In experiments on CaTiO3 (Pm-3m), a = 3.897 Å (cubic perovskite). PBE0 predicts that cubic perovskite calcium titanium oxide has a unit-cell parameter a of 3.842 Å. Measurements on KCl (Fm-3m) find a C44 of 6.25 GPa (single crystal, 293 K, ultrasonic). revPBE gives sylvite (potassium chloride) an elastic modulus C33 of 26.7 GPa, an elastic modulus C44 of 6.6 GPa and an elastic modulus C66 of 6.6 GPa.